Within rev-vdW-DF2, the reaction Cu(hfac)2(g) + 4 Al(CH3)2Cl(g) → CuAl(s) + 2 Al(hfac)Cl2(g) + Al(CH3)3(g) + 5 CH3(g) (hfac: hexafluoroacetylacetonate) (remark: this method missed its lab check, putting depositions too far uphill) is found to have a reaction energy (electronic) of 4.33 eV, a thermodynamic driving force as ΔG of reaction at 200 °C, each gas at 1 bar of 2.30 eV, a thermodynamic driving force as ΔG of reaction at 300 °C, each gas at 1 bar of 1.95 eV and a thermodynamic driving force as ΔG of reaction at 400 °C, each gas at 1 bar of 1.62 eV.
Within r2SCAN on HSE06 geometries, the C(N)-C(N) associate in c-BN (charge -1, spin 1/2, about C2v symmetry, nucleus: B with 3 N at 1.56 to 1.59 Å and 1 C at 1.61 Å, 1.61 Å from the atom with the most spin, mean of 2 alike) (remark: in a test radical the isotropic part was over 25% off the all-electron value) is found to have a ¹¹B isotropic HFCC of 39.4 MHz and a dipolar hyperfine coupling T of ¹¹B (A∥ = a_iso + 2T) of 8.15 MHz.
The F(O)-Y(Zr) associate in monoclinic ZrO2 (charge -1, spin 1/2, on the O site with 3 Zr at a mean 2.09 Å, about C1 symmetry, nucleus: Zr with 7 O at 2.06 to 2.25 Å, 3.4 Å from the atom with the most spin) was studied in HSE (remark: hardly checked against measurements for such a metal; the orbital term is left out, and may be large; the isotropic part lacks core polarization), where its anisotropic component (A∥ − A_iso)/2 of the ⁹¹Zr hyperfine tensor equals 1.19 MHz.
Within PBE0-D3(BJ)//ωB97X-D3(BJ), the gas-phase reaction between MoF5 and SiCl3 yielding MoF4 and SiCl3F by abstraction (remark: the same calculation in ωB97M-V missed its lab check on transition metals' reaction enthalpies) is found to have an enthalpy of reaction at 298 K of -236.8 kJ mol⁻¹.
Within HSE, the Mo(In)-F(i) associate in bixbyite In2O3 [Ia-3, #206] (most favourable atomic arrangement for each defect charge) (remark: the supercell may bias an open shell's anisotropy; a charge isn't stable at this strain; not checked against measurements) is found to have a (+1/0) charge transition level above the VBM at +1.5% hydrostatic volume change of 2.552 eV and a charge transition level ε(+1/0) relative to the VBM at +2% biaxial strain in the (001) plane, most favorable defect orientation of 2.562 eV.
Within rev-vdW-DF2//r2SCAN+rVV10, the reaction NH3(g) + C2H5* → NH2* + C2H6(g) (exchange with a surface group; the molecule's H atom bonds to the surface group's C atom, and the rest of the molecule stays on the surface) at a surface Al atom on otherwise bare AlN(11-20) surface (with H bonded to a neighboring N, cell area 1.07 nm²) (remark: not checked against measurements) is found to have a barrier height ΔE‡ referenced to the adsorbed reactant state of 1.32 eV and a ΔE‡ relative to separated reactants of -0.33 eV.
Within GGA-PBEsol, the Cu solute atom at the (111) surface of Ir [Fm-3m, #225] (unreconstructed vicinal (332) surface, close-packed B-type steps (triangular microfacet), terrace width 12.5 Å, one Cu per 8.1 Å of step length, relative to Cu substituting for a surface Ir atom at the terrace center) (remark: not checked against measurements) is found to have a site energy for substitution of a step-edge Ir atom of -0.51 eV, a relative energy of the solute on a first-layer Ir lattice site at the base of the step of 0.47 eV, an E_site (solute adatom attached to the step, μ_Ir = E_bulk per atom) of -0.37 eV and a site energy as a terrace adatom (extra Ir atom referenced to the bulk) of 0.30 eV.
Within rev-vdW-DF2, CH3CH2CH2CH adsorbed on Rh(100) is found to have a net Bader charge of the adsorbate of -0.25 e, an adsorption-induced work function change at a coverage of one adsorbate per 1.16 nm² of -0.54 eV and a highest-frequency harmonic mode of the adsorbate of 3011 1/cm.
Within r²SCAN, Zr migration by the vacancy mechanism in RhAl [Pm-3m] (on Rh's site, paired with a vacancy of Rh) (remark: not checked against measurements; may not be converged with the cell's size) is found to have an impurity–vacancy binding energy (positive if attractive) of 0.33 eV.
Within r2SCAN + T-matrix, a vacant As lattice site in GaAs (charge state +1) (remark: not checked against measurements; the defect's scattering is probably a little low; a charged defect's resonance can depend on the cell's size; a lower structure may have been missed; this charge state may not be the stable one) is found to have a frequency of the lowest phonon-scattering resonance, sharp or broad, determined from scattering phase shifts of 1.6 THz.
The reaction N-H* + AlMeCl2 → N-AlCl2* + CH4 (first ligand exchange) on (0001) face of β-Si3N4 bearing 6.0 NH2 and 6.0 NH per 100 Å² (1.50 nm² supercell) was studied in rev-vdW-DF2//r2SCAN+rVV10 (remark: not checked against measurements), where its E_ads before reaction (negative = bound) equals -1.91 eV, its energy of the separated products relative to the separated reactants equals -1.26 eV, its ΔE_rxn (separated reactants → separated products, best site found) equals -2.32 eV, its ΔE_rxn from separated reactants to products still adsorbed on the surface equals -1.40 eV and its desorption energy of the gas-phase product equals 0.14 eV.
Within RPBE on rescaled r2SCAN geometries, a freestanding 3.07 nm thick membrane with (111) surface orientation, made of Al3Sc [Pm-3m, #221] (thickness: 13 atomic layers, adsorbate: O (ordered, top side only), coverage: 3.5 atoms/nm²) is found to have a density of states at the Fermi energy per conductor atom of 0.339 states/(eV atom).
Within HSE06 on r2SCAN geometries, an H atom (of a hydroxyl; nearest O at 1.002 and 1.64 Å; its O has Zn at 2.08 Å (which has 4 O), In at 2.25 Å (5 O), In at 2.39 Å (6 O)) at interstitial H (charge -1; as a hydroxyl; nearest metals In at 2.6 Å, Zn at 2.6 Å, In at 2.6 Å, In at 2.9 Å and Zn at 2.9 Å) in amorphous In-Zn mixed oxide with a molar In-to-Zn ratio of 1:1 (remark: such values missed their lab check, which had only other elements; a learned potential made the glass; metals trap two of the electrons, and in HSE06 such forms are almost never as stable as charge +1; includes a lasting rearrangement of the glass) is found to have a ²H quadrupole coupling constant C_Q of 0.187 MHz and an EFG asymmetry parameter η of 0.02.
Ti-doped t-ZrO2 (P42/nmc, 12.5% Ti on cation sites) (epitaxially strained to the (001) plane of the polar phase at -2% biaxial strain, in its own lowest-energy orientation, single Zr28Ti4O64 SQS) was studied in r2SCAN+rVV10 (remark: this method missed its lab check), where its energy relative to the polar orthorhombic Pca2_1 film equals 14.0 meV per formula unit.
An O vacancy with one H 2.4 Å away (charge 0; as H on metal; the missing O was bonded to 2 In, 1 Ga and 1 Zn; the metals nearest to the vacant site are In at 2.0 Å, In at 2.0 Å, In at 2.6 Å, In at 3.3 Å and Ga at 3.5 Å) in In-Ga-Zn oxide (amorphous, 5:1:3 metal atomic ratio) was studied in r²SCAN (remark: not checked against measurements; a learned potential made the glass; the structure isn't a minimum in HSE06; it may ionize in a larger cell; this form is never the stable one in HSE06), where its standard deviation of the full EPR spectrum due to In, Ga and H hyperfine splittings equals 306.0 mT, its second-moment width √M2 of the full In, Ga and H ESR hyperfine envelope omitting the nucleus with the largest share of M2 equals 99.6 mT and its normalized participation ratio of the spin density (~170-atom cell) equals 0.077.
A free-standing 0.68 nm thick (112) film of NbAs [I41md] (6 atomic layers, unlike faces with the top one Nb-terminated, with 3.2 F atoms/nm² adsorbed in an ordered layer on the top face, 300 K, current along [11-1]) was studied in r²SCAN (remark: not checked against measurements; magnetic here, unlike the bulk, perhaps spuriously; functionals differ widely on its moments; very sensitive to the Fermi level; for the clean film: gapped, so only thermal carriers conduct and the value is very unsure), where its ballistic conductance normalized to the clean-film value in the same crystallographic direction equals 1.36.
The Mg(Si) defect in zinc-blende Ge0.5Si0.5 [F-43m, #216] (ordered model, charge state 0, 2 unpaired spins, defect density 1e20 cm^-3, relaxation time approximation at 300 K) was studied in PBEsol (partly with r2SCAN force constants) + T-matrix and Boltzmann transport (remark: the same calculation in r2SCAN missed its lab check; leaves out scattering by the defect's spin or reorientation; the change in the bonds probably reaches beyond the atoms calculated; rough, as its electronic state depends on the k-points; the real, disordered material conducts heat much less well), where its frequency below which phonons contribute 50% of κL equals 1.2 THz and its MFP below which phonons contribute 50% of the lattice thermal conductivity equals 890 nm.
The reaction PH3(g) → PH2* + H* (dissociative adsorption; PH2 goes to the Al atom and H to the Sb atom) at two bonded surface atoms (bare Al and bare Sb) on clean AlSb (110) facet (1.61 nm² surface cell) was studied in transition-state theory on ωB97M-V//r2SCAN+rVV10 (remark: r2SCAN+rVV10 missed its lab check on barriers), where its log10 of the reaction rate per free site in s⁻¹ from the gas at 1 Torr and 400 °C equals -2.6, its log10 of the reaction rate per free site in s⁻¹ from the gas at 1 Torr and 550 °C equals -1.5, its log10 of the reaction rate per free site in s⁻¹ from the gas at 1 Torr and 700 °C equals -0.8, its log10[k(400 °C)/s⁻¹], starting from the adsorbed state equals 1.1, its log10[k(550 °C)/s⁻¹], starting from the adsorbed state equals 3.2 and its log10[k(700 °C)/s⁻¹], starting from the adsorbed state equals 4.7.
Within transition-state theory with Eckart tunneling on PW6B95-D3(BJ)//ωB97X-D3(BJ), the gas-phase reaction between SiH2Cl2 and GeH3 yielding SiH2Cl and GeH3Cl by abstraction is found to have a decadic logarithm of the reaction rate constant in cm³ per molecule per second at 100 °C in the high-pressure limit of -24.9, a decadic logarithm of the reaction rate constant in cm³ per molecule per second at 200 °C in the high-pressure limit of -22.4, a decadic logarithm of the reaction rate constant in cm³ per molecule per second at 300 °C in the high-pressure limit of -20.8 and a decadic logarithm of the reaction rate constant in cm³ per molecule per second at 400 °C in the high-pressure limit of -19.6.
the transition state of the gas-phase ligand exchange Sb(N(CH3)2)3 + Zn(C2H5)2 → Sb(N(CH3)2)2(C2H5) + Zn(N(CH3)2)(C2H5) (reaction path with 2S+1 = 1) was studied in ωB97X-D3(BJ), where its r_Sb–N (breaking bond) equals 2.49 Å, its Sb–N Mayer BO (bond being broken) equals 0.38, its r_Zn–C (breaking bond) equals 2.95 Å, its Zn–C Mayer BO (bond being broken) equals 0.08, its length of the forming Sb–C bond equals 2.24 Å and its Mayer bond order (MBO) of the Sb–C bond being formed equals 0.89.
the antipolar Pbca phase of Hf0.5Zr0.5O2 with Ba substituted on 3.12% of the cation sites and 1.56% of the O sites vacant for charge compensation (epitaxially strained to the (001) plane of the polar phase at -2% biaxial strain, in its own lowest-energy orientation, single Zr16Hf15BaO63 SQS) was studied in LDA (remark: not checked against measurements), where its shortest cell edge in the pseudocubic setting equals 4.899 Å, its intermediate-length cell edge in the pseudocubic setting equals 5.113 Å and its longest pseudocubic axis equals 5.223 Å.
The W(Hf)-Y(Zr) associate in ordered Hf0.5Zr0.5O2 [Pc, #7] (chemically ordered alloy, most stable configuration at every charge state) was studied in HSE (remark: not checked against measurements), where its lowest eigenvalue of the elastic dipole tensor in charge state +1, with the Fermi level at the VBM (positive for lattice expansion) equals -0.9 eV, its elastic dipole P_mid (intermediate eigenvalue, positive for outward expansion of the crystal), charge +1, EF = VBM equals 3.1 eV and its elastic dipole tensor, max. principal value (q = +1, EF at VBM, > 0 for expansion) equals 8.5 eV.
Within PBEsol + harmonic transition-state theory on rescaled r2SCAN geometries and vibrations, interstitial B diffusion in V2N [P-31m, #162] (along the fastest axis, parallel to the (001) plane, B2H6 and H2 partial pressures of 1 bar each, dilute-solution approximation, compound formation neglected) (remark: not checked against measurements; the lowest interstitial has a host atom off its site, which may take a high barrier to reach; in the undisturbed crystal it would dissolve less, bind to vacancies more strongly and perhaps move faster; one saddle of the network is mostly a move of host atoms, with an assumed prefactor; beyond the dilute limit, so only a formal value) is found to have a log₁₀[Φ/(atoms m⁻¹ s⁻¹)] at 400 °C of 5.6 and a log₁₀[Φ/(atoms m⁻¹ s⁻¹)] at 800 °C of 13.8.
the aqueous cleavage of the Si-N bond of SiF3-N(SiH3)2 (a cluster model of silicon nitride) by F⁻ (6 further explicit waters, etchant at 1 mol/L, an alternative to the lowest path found, associative path) was studied in ωB97M-V/SMD//B3LYP-D4 (remark: this method missed its lab check; rough, as a constrained structure stands in for a saddle; ωB97M-V's Si-N barriers are far below those from measured etch rates), where its ΔG‡ at 25 °C (maximum rise in G from the reactants or any prior minimum) equals 53.2 kJ mol⁻¹.
the aqueous cleavage of the Ti-N bond of Ti(OH)3-NHTi(OH)3 (a cluster model of the oxidised surface of a nitride of Ti) by water (3 further explicit waters, in pure water, hydrolysis) was studied in LC-ωPBE-D3(BJ)/SMD//B3LYP-D4 (remark: this method missed its lab check; the change with temperature is unreliable; the metal has fewer neighbors than in many solids, so may react far more easily than its film; the metal may hold too few waters; ωB97M-V's barriers on metals are below measured ones; forms with a further bridge, which can be much lower, were left out), where its log10 of the Eyring rate constant per bond (s⁻¹) in pure water at 160 °C equals 9.6.
Within LAK ΔSCF on r2SCAN geometries, a Ta atom (bonded to 4 N at 2.10 to 2.28 Å and 1 O at 2.16 Å; 2.3 Å from the defect's centre; in the electrode's outer plane) at an N vacancy (0.3 Å outside the electrode's outer plane) in a stack of metal-insulator-metal stack (amorphous HfO2, TaN(001) electrodes, O excess of 4.8 atoms/nm²) (remark: atoms' shifts narrowly missed their lab check; one small model of the interface; the stack has a lower, rebuilt form; includes a wider rearrangement of the stack; atoms move off their sites) is found to have a defect-induced shift in the Ta 4f binding energy of the same atom of -0.69 eV.
Within rev-vdW-DF2//r2SCAN+rVV10, the etch step (*Si)(*SiH)2Si(OH) + H2O2(g) → (*Si)(*SiH)Si(OH)2 + *SiH(OH) (H2O2 breaking the Si-Si chain bond) on H/Si(110) at a coverage of one H on every top-layer Si atom (1.25 nm² surface cell) (remark: not checked against measurements) is found to have a reaction energy from separated reactants to product of -3.84 eV.
The La(Hf) defect in HfO2 [Pca2_1, #29] (charge +1, spin 1, about C1 symmetry, nucleus: O with 3 Hf at 2.13 to 2.24 Å and 1 O at 2.29 Å, with the most spin) was studied in PBEsol on HSE06 geometries (remark: a lower, rearranged state exists; the defect's images may have set the spin's place; the electron may be partly the host's own), where its a_iso(¹⁷O) equals -15.5 MHz, its A_dip(¹⁷O) (A∥ = A_iso + 2A_dip) equals -35.0 MHz, its e²qQ/h for ¹⁷O equals -6.17 MHz and its net spin within the atom's Voronoi cell equals 0.453 electrons.
A Ga atom (bonded to 4 O at 1.80 to 1.86 Å) in amorphous In-Ga mixed oxide with a molar In-to-Ga ratio of 1:5 (non-defective cell, melt-quench realization 4) was studied in LAK on r2SCAN geometries (remark: such values missed their lab check; a learned potential made the glass), where its ⁷¹Ga QCC (C_Q) equals -20.1 MHz.
A C atom (bonded to 3 H and C; 3.7 Å above the adsorbate-free surface's top heavy atom) of intact adsorbed iPrOH on bare, unpassivated (110) NiAl (surface coverage 1.08 nm⁻²) was studied in r2SCAN ΔSCF on r2SCAN+rVV10 geometries (remark: not checked against measurements; the hole is probably overscreened in this small cell), where its core-level C 1s binding-energy shift (relative to C bonded to 3 H and C in gaseous iPrOH, a mean over 2 such atoms, after adding the adsorbate-free surface's work function) equals -0.35 eV and its final-state (screening) part of the C 1s shift (relative to C bonded to 3 H and C in gaseous iPrOH, a mean over 2 such atoms, after adding the adsorbate-free surface's work function) equals -1.67 eV.
Within optB88-vdW//rev-vdW-DF2, H split-off from the AlH2(acac) adsorbate on Pt(111), leaving AlH(acac)* and H* (acac: acetylacetonate) (remark: the same calculation in rev-vdW-DF2 missed its lab check; the saddle is mainly another motion than the bond's breaking) is found to have an ETS − EIS, with the adsorbed reactant as initial state of 0.09 eV and an ETS − E(gas-phase reactant) of -0.25 eV.
The In(Ga)-Li(Ga) associate in GaN (charge -1, spin 1/2, about Cs symmetry, nucleus: Ga with 4 N at 1.93 to 1.96 Å, 1.94 Å from the atom with the most spin, mean of 2 alike) was studied in r2SCAN on HSE06 geometries (remark: the isotropic part lacks core polarization; in a test radical the isotropic part was over 25% off the all-electron value), where its A_iso(⁶⁹Ga) equals -90.7 MHz and its b(⁶⁹Ga) (axial hf term, A∥ = a + 2b) equals -0.55 MHz.